First-principles data

gas-phase reaction PbCl → Pb + Cl; a collision-limit estimate on PBE0-D3(BJ) (remark: not checked against measurements; spin-orbit coupling is treated only roughly); upper-bound log10 k(p→∞) at 200 °C, with k in s⁻¹: -20.3; upper-bound log10 k(p→∞) at 300 °C, with k in s⁻¹: -14.3; upper-bound log10 k(p→∞) at 400 °C, with k in s⁻¹: -10.1
the gas-phase reaction SnMe2 → SnMe + Me; a collision-limit estimate on ωB97M-V//PBE0-D3(BJ) (remark: not checked against measurements; spin-orbit coupling is treated only roughly); upper-bound log10 k(p→∞) at 200 °C, with k in s⁻¹: -8.3; upper-bound log10 k(p→∞) at 300 °C, with k in s⁻¹: -3.8; upper-bound log10 k(p→∞) at 400 °C, with k in s⁻¹: -0.7
the gas-phase reaction W(CO)5(PH3) → W(CO)4(PH3) + CO; a collision-limit estimate on ωB97M-V//PBE0-D3(BJ) (remark: not checked against measurements); upper-bound log10 k(p→∞) at 200 °C, with k in s⁻¹: -1.6; upper-bound log10 k(p→∞) at 300 °C, with k in s⁻¹: 2.0; upper-bound log10 k(p→∞) at 400 °C, with k in s⁻¹: 4.5
gas-phase reaction Mo(NtBu)2(Me-amd)2 → Mo(NtBu)2(Me-amd) + Me-amd, Me-amd: N,N'-dimethylacetamidinato; a collision-limit estimate on ωB97M(2)//PBE0-D3(BJ) (remark: not checked against measurements); upper-bound log10 k(p→∞) at 200 °C, with k in s⁻¹: -12.5; upper-bound log10 k(p→∞) at 300 °C, with k in s⁻¹: -6.6; upper-bound log10 k(p→∞) at 400 °C, with k in s⁻¹: -2.4
the gas-phase reaction AlCpMe2 → AlMe2 + Cp; a collision-limit estimate on r²SCAN-D4//PBE0-D3(BJ) (remark: not checked against measurements); upper-bound log10 k(p→∞) at 200 °C, with k in s⁻¹: -15.6; upper-bound log10 k(p→∞) at 300 °C, with k in s⁻¹: -9.5; upper-bound log10 k(p→∞) at 400 °C, with k in s⁻¹: -5.2
gas-phase reaction PMe2(NiPr2) → PMe2 + NiPr2; a collision-limit estimate on ωB97M-V//PBE0-D3(BJ) (remark: not checked against measurements); upper-bound log10 k(p→∞) at 200 °C, with k in s⁻¹: -11.7; upper-bound log10 k(p→∞) at 300 °C, with k in s⁻¹: -6.1; upper-bound log10 k(p→∞) at 400 °C, with k in s⁻¹: -2.2
gas-phase reaction RhCl(CO)2 → RhCl(CO) + CO; a collision-limit estimate on ωB97M(2)//PBE0-D3(BJ) (remark: not checked against measurements; spin-orbit coupling is treated only roughly); upper-bound log10 k(p→∞) at 200 °C, with k in s⁻¹: -5.5; upper-bound log10 k(p→∞) at 300 °C, with k in s⁻¹: -1.6; upper-bound log10 k(p→∞) at 400 °C, with k in s⁻¹: 1.2
gas-phase reaction InMe2(SiH3) → InMe2 + SiH3; a collision-limit estimate on CCSD(T)//PBE0-D3(BJ) (remark: not checked against measurements); upper-bound log10 k(p→∞) at 200 °C, with k in s⁻¹: -11.3; upper-bound log10 k(p→∞) at 300 °C, with k in s⁻¹: -6.3; upper-bound log10 k(p→∞) at 400 °C, with k in s⁻¹: -2.8
gas-phase reaction FeI3 → FeI2 + I; a collision-limit estimate on ωB97M-V//PBE0-D3(BJ) (remark: not checked against measurements; unsure, as CCSD(T) disagrees); upper-bound log10 k(p→∞) at 200 °C, with k in s⁻¹: 6.3; upper-bound log10 k(p→∞) at 300 °C, with k in s⁻¹: 7.9; upper-bound log10 k(p→∞) at 400 °C, with k in s⁻¹: 9.1
gas-phase reaction Ir(EtCp)(cod) → Ir(cod) + EtCp, cod: 1,5-cyclooctadiene; a collision-limit estimate on r²SCAN-D4//PBE0-D3(BJ) (remark: not checked against measurements); upper-bound log10 k(p→∞) at 200 °C, with k in s⁻¹: -28.0; upper-bound log10 k(p→∞) at 300 °C, with k in s⁻¹: -19.3; upper-bound log10 k(p→∞) at 400 °C, with k in s⁻¹: -13.2
the gas-phase reaction AlMe(OMe)2 → Al(OMe)2 + Me; a collision-limit estimate on ωB97M-V//PBE0-D3(BJ) (remark: not checked against measurements); upper-bound log10 k(p→∞) at 200 °C, with k in s⁻¹: -22.5; upper-bound log10 k(p→∞) at 300 °C, with k in s⁻¹: -15.4; upper-bound log10 k(p→∞) at 400 °C, with k in s⁻¹: -10.5
gas-phase reaction MoCl3(OH)2 → MoCl2(OH)2 + Cl; a collision-limit estimate on ωB97M-V//PBE0-D3(BJ) (remark: not checked against measurements); upper-bound log10 k(p→∞) at 200 °C, with k in s⁻¹: -8.3; upper-bound log10 k(p→∞) at 300 °C, with k in s⁻¹: -3.9; upper-bound log10 k(p→∞) at 400 °C, with k in s⁻¹: -0.8
gas-phase reaction PtMe2(tmeda) → PtMe2 + tmeda, tmeda: tetramethylethylenediamine; a collision-limit estimate on r²SCAN-D4//PBE0-D3(BJ) (remark: not checked against measurements); upper-bound log10 k(p→∞) at 200 °C, with k in s⁻¹: -1.7; upper-bound log10 k(p→∞) at 300 °C, with k in s⁻¹: 2.1; upper-bound log10 k(p→∞) at 400 °C, with k in s⁻¹: 4.7
gas-phase reaction La(iPrCp)3 → La(iPrCp)2 + iPrCp; a collision-limit estimate on r²SCAN-D4//PBE0-D3(BJ) (remark: not checked against measurements); upper-bound log10 k(p→∞) at 200 °C, with k in s⁻¹: -22.5; upper-bound log10 k(p→∞) at 300 °C, with k in s⁻¹: -14.8; upper-bound log10 k(p→∞) at 400 °C, with k in s⁻¹: -9.4
gas-phase reaction YCp3(NH3) → YCp3 + NH3; a collision-limit estimate on ωB97M-V//PBE0-D3(BJ) (remark: not checked against measurements); upper-bound log10 k(p→∞) at 200 °C, with k in s⁻¹: 8.5; upper-bound log10 k(p→∞) at 300 °C, with k in s⁻¹: 9.9; upper-bound log10 k(p→∞) at 400 °C, with k in s⁻¹: 10.9
gas-phase reaction SiMe3(OCH2CF3) → SiMe3 + OCH2CF3; a collision-limit estimate on ωB97M-V//PBE0-D3(BJ) (remark: not checked against measurements); upper-bound log10 k(p→∞) at 200 °C, with k in s⁻¹: -36.0; upper-bound log10 k(p→∞) at 300 °C, with k in s⁻¹: -26.2; upper-bound log10 k(p→∞) at 400 °C, with k in s⁻¹: -19.3